DFT results

Compound; Symmetry; System; Functional; Remark; Result
abstraction reaction WBr5 + CH3 → WBr4 + CH3Br in the gas phase; -; -; transition-state theory with Eckart tunneling on PBE0-D3(BJ)//ωB97X-D3(BJ); "not checked against measurements; overstated, as the saddle lies below the reactants; strong spin-orbit coupling is left out"; "log10 of the bimolecular rate constant in cm³/(molecule·s) at 100 °C (high-pressure limit) -11.3; log10 of the bimolecular rate constant in cm³/(molecule·s) at 200 °C (high-pressure limit) -11.6; log10 of the bimolecular rate constant in cm³/(molecule·s) at 300 °C (high-pressure limit) -11.7; log10 of the bimolecular rate constant in cm³/(molecule·s) at 400 °C (high-pressure limit) -11.8"
reaction Si2Cl6* → 2 SiCl3* on Si-terminated C54-TiSi2(111); -; -; harmonic transition-state theory on RPBE//rev-vdW-DF2; only an estimate, as no saddle converged; "log10 of the reverse rate constant in s⁻¹ at 300 °C, per site at unit coverages -5.1; log10 of the reaction probability per gas-surface collision at 300 °C -20.7"
atomic O adsorbed on GaAs(100)-(2×2), ending in As dimers with one H each; -; coverage 0.78 per nm², reacted: OH (with H from the surface, on As); ωB97M-V//r²SCAN+rVV10; "not checked against measurements; other products may be lower"; adsorption energy of the reacted state relative to the gas-phase molecule (negative if exothermic) -4.85 eV
SiHI3 adsorbed on Si-terminated tetragonal WSi2(112); -; -; detailed balance with unit sticking on optB88-vdW//rev-vdW-DF2; "the same calculation in rev-vdW-DF2 missed its lab check on binding energies; a pose with a barely broken bond is lower; some starts fell apart, so it may be short-lived"; "lg(k_des/s⁻¹) at T = 200 °C 9.0; lg(k_des/s⁻¹) at T = 300 °C 10.4; lg(k_des/s⁻¹) at T = 400 °C 11.3"
bare W(110) versus amorphous Si3N4 with 4.3 NH2 and 4.3 NH per nm²; -; "initial uptake of MoCl5 after the inhibitor acetic acid (100 Pa; a layer with a one-molecule gap in each cell wherever it stays), precursor at 10 Pa"; transition-state theory on r²SCAN+rVV10 (no better than guessing on published processes); "this method missed its lab check on sticking probabilities; first steps on ideal surfaces, not a film's selectivity; one patch of a glass that a learned potential made; the limits are for a further step that takes 1 s or no time; the slab has a lower form; this approach missed its lab check on selectivity; uptake on Si3N4 is rough; uptake on W(110) is rough"; "log10 uptake-rate ratio, W(110) over Si3N4, at 400 °C (lower bound) -4.4; upper limit of the log10 uptake-rate ratio W(110)/Si3N4 at 400 °C 0.2"
a-HfO2 with OH coverage of 6.7 nm⁻²; -; "surface Hf atom (bonded to 6 O, and to F of the adsorbate; 3.8 Å below the adsorbate-free surface's top heavy atom) beside intact adsorbed HfF4, coverage 0.84 per nm²"; HSE06 ΔSCF on r²SCAN+rVV10 geometries; "its lab check passed, but had no case like this; one small patch, and a learned potential made the glass; less sure for a transition metal in a compound"; Hf 4f7/2 CLS relative to the substrate component -0.04 eV
amorphous In-Zn oxide (In:Zn = 1:3); -; "19 non-hydroxyl O atoms (those within 4 Å of the defect) at an O vacancy holding two H (charge +2; as one H on metal and a hydroxyl; the missing O was bonded to 3 In and 1 Zn; nearest metals Zn at 2.1 Å, In at 2.1 Å, In at 2.2 Å, In at 2.7 Å and Zn at 2.8 Å)"; DFT-r2SCAN; "not checked against measurements; a learned potential made the glass; without the cell's charged background, about 0.2 eV higher per unit of positive charge"; average defect-induced change in the initial-state O 1s binding energy of the same atoms 0.09 eV
gas-phase reaction GaEt3(OH2) → GaEt3 + H2O; -; -; a collision-limit estimate on ωB97M-V//PBE0-D3(BJ); "not checked against measurements; at the collision or kT/h limit"; maximum possible log10 k∞ at 300 °C, k∞ in s⁻¹ 13.1
H-adatom-decorated Hf_Mo in isolated 1L 2H-MoS2; -; -; rev-vdW-DF2; "the same atoms are lower as another defect; not checked against measurements"; E_b (neutral pair from neutral constituents, energy released on pairing) 1.40 eV
(Gd, Ta) co-doped monoclinic HfO2 (P21/c) with 12.5% Gd and 12.5% Ta on the cation sites; -; stress-free, one quasi-random Hf24Gd4Ta4O64 cell; DFT (LDA); not checked against measurements; "smallest of the three pseudocubic lattice parameters 5.072 Å; middle pseudocubic lattice parameter 5.180 Å; longest edge of the pseudocubic cell 5.222 Å"
clean copper (100) surface; -; ordered monolayer of the phosphonic acid C18H39O3P (R-PO(OH)2 → RPO3* + H2, R = octadecyl); optB88-vdW on rev-vdW-DF2 geometries; this kind of calculation missed its lab check; surface density that minimises the energy per adsorbed molecule (3.94, 4.51 and 5.26 compared) 3.94 molecules/nm²
amorphous In-Ga-Zn-O (In:Ga:Zn = 1:2:1); -; "O atom (bonded to 1 In and 2 Ga; to 1 In and 3 Ga without the defect; 3.52 Å from the defect) at interstitial H (charge -1; as a hydroxyl; nearest metals Ga at 2.5 Å, Ga at 2.6 Å, Zn at 2.6 Å, In at 2.8 Å and Ga at 2.8 Å)"; LAK on r²SCAN geometries; "such values missed their lab check; a learned potential made the glass; it may ionize in a larger cell; metals trap two of the electrons, and in HSE06 such forms are almost never as stable as charge +1"; ¹⁷O NMR quadrupolar coupling parameter C_Q 4.80 MHz
gas-phase dissociation AsH2(NHMe)⁺ → AsH2 + NHMe⁺ (rearranged); -; -; ωB97M-V//ωB97X-D3(BJ); not checked against measurements; dissociation energy D_0 0.21 eV
Σ7 (321)[-111] symmetric tilt grain boundary in bcc W; -; pulled along its normal at 0 K with the lateral lattice held, 60-site bicrystal 5.5 Å across at its narrowest with boundaries 13 Å apart, 520 eV cutoff, strain counted from the clean bicrystal's length; DFT-r2SCAN; -; "distance between the W-W neighbours that the load stretches most (at the highest stress) 3.27 Å; radius of the largest void, to the nearest nucleus (at the highest stress) 2.4 Å; largest lateral slip between neighbouring atoms (at the highest stress) 0.2 Å"
HCO* dissociation to CH* + O* at the (111) surface of platinum; -; -; rev-vdW-DF2; this method missed its lab check; forward barrier E_a,fwd, referenced to the adsorbed reactant 1.96 eV
hydroxylated wurtzite ZnO(0001), with 5.6 bridging OH per nm²; -; "surface Zn atom (bonded to 4 O, and to O of the adsorbate; 1.1 Å below the adsorbate-free surface's top heavy atom) beside reacted acetic acid (split into C2H3O2 (on Zn) and H (on O)), coverage 0.92 per nm²"; HSE06 ΔSCF on r²SCAN+rVV10 geometries; "the slab has an unscreened polarization field; the slab's own field lowers the top's lines by roughly 0.2 eV against the substrate's; its calibration, in a metal, may not carry over; other products may be lower"; Zn 2p3/2 XPS binding energy referred to the vacuum level of the surface before adsorption and calibrated to a single measured peak 1024.35 eV
the gas-phase oxidative addition Ru(CO)4 + CH3OH → RuH(CH3O)(CO)4; -; -; ωB97X-D3(BJ); -; "Δ‡S at 298 K and 1 bar (singlet PES, referenced to separated reactants) -166.4 J/(mol K); ZPE(TS) − ΣZPE(isolated reactants) for the singlet path -6.9 kJ mol⁻¹"
amorphous SiO2 with 4.1 OH per nm²; -; etch step (*O)3SiF + HF(g) + H2O(g) → (*O)2SiF2 + *OH + H2O(g) (HF breaking the Si-O back bond, with H2O as the proton's relay), at a site where one Si atom starts bonded to F at 1.58, O at 1.60, O at 1.61, O at 1.63 Å, 1.45 nm² cell; transition-state theory on RPBE//r²SCAN+rVV10; "r2SCAN+rVV10 missed its lab check on barriers; one patch of a glass that a learned potential made; one site of one small amorphous model; the reference surface relaxed to a lower form; the surface is metastable, as it has a lower form"; "lg(k/s⁻¹) at 25 °C, reactant already adsorbed -4.6; lg(k/s⁻¹) at 250 °C, reactant already adsorbed 2.2; lg(k/s⁻¹) at 600 °C, reactant already adsorbed 5.7"
(OH + H)/GaN(10-10) at full coverage (one OH atop each surface Ga, one H atop each surface N); -; "band of the bend of NH bonded to three Ga (the lower in wavenumber of 2 such; 2 modes per cell), 1.0 nm² cell"; rev-vdW-DF2; -; intensity-weighted average harmonic wavenumber 951 cm⁻¹
dissociative ionization of gaseous SeO(OH) into Se(OH) + O⁺ + 2 e⁻ by electron impact; -; -; r²SCAN-D4//ωB97X-D3(BJ); not checked against measurements; thermochemical threshold E_th(0 K) 18.03 eV
InGaZnO4 (amorphous, low density, 4.75 g/cm³); -; "O atom (bonded to 1 In, 1 Ga and 1 Zn; 3.00 Å from the defect) at an O vacancy holding two H (charge +2; as one H on metal and a hydroxyl; the missing O was bonded to 1 In and 3 Zn; nearest metals Zn at 1.9 Å, In at 1.9 Å, Zn at 2.0 Å, Zn at 3.1 Å and Zn at 3.2 Å)"; HSE06 on r²SCAN geometries; "such values missed their lab check; a learned potential made the glass"; ¹⁷O NMR quadrupolar coupling parameter C_Q 4.63 MHz
amorphous Ga-Zn-O with Ga:Zn = 5:1; -; "Ga atom (bonded to 4 O; 3.77 Å from the defect) at an O vacancy holding two H (charge +2; as one H on metal and a hydroxyl; the missing O was bonded to 3 Ga; nearest metals Ga at 1.8 Å, Ga at 1.9 Å, Ga at 2.2 Å, Ga at 3.4 Å and Ga at 3.7 Å)"; DFT-r2SCAN; "not checked against measurements; a learned potential made the glass; without the cell's charged background, about 0.2 eV higher per unit of positive charge; with the core hole its sign may differ"; "Ga 1s XPS binding energy shift (initial-state approximation) referenced to the mean of all Ga sites in the defect-free film 0.17 eV; defect-induced initial-state shift in the Ga 1s binding energy of the same atom 0.02 eV"
amorphous In-Ga oxide (In:Ga = 3:1); -; O atom (bonded to 2 In and 1 Ga at 1.78 to 2.11 Å), defect-free, quenched sample 4; LAK on r²SCAN geometries; "such values missed their lab check; a learned potential made the glass"; ¹⁷O NMR quadrupolar coupling parameter C_Q 4.52 MHz
O-site N dopant in a-Ga2O3; -; at an O site originally bonded to Ga at 1.83 Å, Ga at 1.93 Å, Ga at 1.95 Å, Fermi level at the conduction band minimum, against ½N2 and ½O2; DFT-HSE06; "a learned potential made the glass; not checked against measurements, and a related check on crystals missed; a single hole may be bound too weakly; one site in one model"; E_f (q = 0) 4.73 eV
theta-Al2O3; C2/m; Mg on Al's site, in its lowest form at each charge; HSEsol; "the supercell may bias an open shell's anisotropy; not checked against measurements"; "minimum principal component of the elastic dipole tensor, charge state +1, Fermi level at the valence band maximum (positive for expansion) 4.1 eV; intermediate principal component of the defect elastic dipole in charge state +1, Fermi energy at the valence-band maximum, positive for a defect that expands the host 10.7 eV; largest principal elastic dipole component, q = +1, Fermi level referenced to and set at the VBM (positive sign for lattice dilation) 12.7 eV"
*Mo(CO)6 → *Mo(CO)5 + *CO on the Si-terminated (112) facet of tetragonal-phase MoSi2; -; -; harmonic transition-state theory on RPBE//rev-vdW-DF2; the reactant is unbound in this method, so this means little; "log10 k_f(200 °C) in s⁻¹ 3.6; log10 k_f(300 °C) in s⁻¹ 5.1; log10 k_f(400 °C) in s⁻¹ 6.2"
gaseous GeClBr2⁺; -; singlet, cation of: dibromochlorogermyl radical; ωB97X-D3(BJ); -; "r(Ge-Cl) 2.047 Å; r(Ge-Br) (center to ligand) 2.184 Å; bromine–germanium–bromine angle 122 degrees; Br–Ge–Cl valence angle 119 degrees"
rutile SnO2; P42/mnm; vacancy of Sn, charge -3, spin 1/2, about C1 symmetry, nucleus: Sn with 6 O at 2.01 to 2.08 Å, 2.06 Å from the atom with the most spin; DFT-HSE06; the isotropic part lacks core polarization; "Fermi contact term of the ¹¹⁹Sn hyperfine interaction 242 MHz; axial component b of the tin-119 hyperfine tensor (A∥ = A_iso + 2b) 5.32 MHz"
amorphous Si3N4 with 4.3 NH2 and 4.3 NH per 100 Å² of surface; -; "reaction N-H* + Ru(acac)3 → N-Ru(acac)2* + Hacac (Ru(acac)3 = tris(acetylacetonato)ruthenium) at a full inhibitor layer of acetic acid (bound by AcOH + NH2* → C2H3O2* + NH3; 4.3 per nm²), 1.16 nm² cell, gas at 10 Pa"; transition-state theory on r²SCAN+rVV10; "not checked against measurements; crowded by its periodic images; from a constrained structure, not a true saddle; its edge-sharing tetrahedra may be unusually reactive; one patch of a glass that a learned potential made; the slab has a lower form; with estimated vibrations"; "Arrhenius activation energy of the reaction from the adsorbed state at 250 °C 3.79 eV; log10(ν / s⁻¹) of the reaction out of the adsorbed state at 250 °C 11.6; log10(k/s⁻¹) from the adsorbed state at 250 °C -24.9"
SiC; F-43m; Te on Si's site at the coherent twin boundary on (111), a rotation twin, charge 0; DFT-r2SCAN; the charge may not stay on the guest; "net atomic charge of Te from Bader analysis, site nearest the fault plane 1.23 e; nearest-neighbour distance of Te at the site closest to the fault plane 2.091 Å; Bader charge on Te in the bulk-like region far from the fault 1.54 e; shortest interatomic distance to Te at a site far from the fault 2.056 Å; defect relaxation volume away from the fault, in the bulk-like region 8.2 Å^3"
CCHCHC_ad → 2 CHC_ad on Al/Ir-terminated IrAl(110); -; -; rev-vdW-DF2; -; "d(C–C) at the saddle point for the bond being cleaved 2.20 Å; ν‡ (magnitude of the imaginary frequency, fixed slab) 363 cm⁻¹; net charge on the adsorbate at the saddle point (Bader partitioning) -1.53 e; zero-point energy correction to the forward activation energy -0.12 eV"
H2 adsorbate on a hydroxylated TiO2(001) anatase surface with a terminal OH coverage of 4.7 per nm²; -; coverage 0.78 per nm², intact; r²SCAN+rVV10; the real surface's reconstruction is left out; "surface distortion energy 0.00 eV; deformation energy of the adsorbate 0.00 eV; interaction energy of the deformed adsorbate and surface -0.08 eV; nonlocal vdW term of the adsorption energy -0.04 eV; ΔZPE_ads 0.06 eV; harmonic wavenumber of the highest-frequency adsorbate mode 4365 cm⁻¹"